strontium aluminum tantalate (P4/mmm) | SevenNet-0 (machine-learned potential) | heat of formation -3.06 eV atom⁻¹
ordered PbS0.5Se0.25Te0.25 (Pmm2) | LDA (remark: doubtful: it includes the strain energy of another functional's geometry) | heat of formation -0.42 eV atom⁻¹
ordered CdS0.5Se0.5 (P3m1) | PBE | heat of formation -0.62 eV atom⁻¹
Ta3Mo3Co7 (R3m) | MACE-MPA-0 (machine-learned potential) | heat of formation -0.18 eV atom⁻¹
HfSn3O8 (P-4m2) | PBEsol | heat of formation -2.11 eV atom⁻¹
Ta2N2PBr (Pc) | PET-OMAD-S (machine-learned potential) | heat of formation -0.72 eV atom⁻¹
nickel monogermanide (P63/mmc) | PBEsol | heat of formation -0.34 eV atom⁻¹
LuBiSc2O6 (P4/mmm) | PBE (remark: doubtful: it includes the strain energy of another functional's geometry) | heat of formation -2.47 eV atom⁻¹
Na2NiBiF7 (Ima2) | PBE+U | heat of formation -2.75 eV atom⁻¹
Ho3Mn4Ga4 (I-43m) | PBE | heat of formation -0.24 eV atom⁻¹
Cu3Se2Te (P3m1) | PBEsol | heat of formation -0.07 eV atom⁻¹
K2NiCrF7 (Imma) | PBE+U | heat of formation -2.90 eV atom⁻¹
NbCu5 (R-3c) | LDA | heat of formation 0.16 eV atom⁻¹
Zr3TiN4 (Pm-3m) | SCAN (remark: doubtful: it includes the strain energy of another functional's geometry) | heat of formation -1.94 eV atom⁻¹
BVC2 (P63mc) | optB88-vdW (remark: doubtful: it includes the strain energy of another functional's geometry) | heat of formation 0.33 eV atom⁻¹
ReSSe (P-3m1) | PBE (remark: doubtful: it includes the strain energy of another functional's geometry) | heat of formation -0.19 eV atom⁻¹
CaSb2TiS6 (R3) | PBE | heat of formation -1.01 eV atom⁻¹
WHfS4 (R3m) | PBE+D3(BJ) | heat of formation -1.14 eV atom⁻¹
ZnTi2P2Cl2 (Cm) | PET-OMat-S (machine-learned potential) | heat of formation -0.88 eV atom⁻¹
Ru3Ni2 (P4/mmm) | vdW-DF-cx | heat of formation 0.17 eV atom⁻¹
SnMoTe4 (P-6m2) | PET-OMAD-S (machine-learned potential) (remark: doubtful: it includes the strain energy of another functional's geometry) | heat of formation -0.06 eV atom⁻¹
PdNi3Ge4 (Pm) | r2SCAN (remark: doubtful: it includes the strain energy of another functional's geometry) | heat of formation -0.29 eV atom⁻¹
β-Sn3N4 (P63/m) | PBEsol | heat of formation 0.15 eV atom⁻¹
ReFe3Ge8 (C222) | LDA | heat of formation -0.11 eV atom⁻¹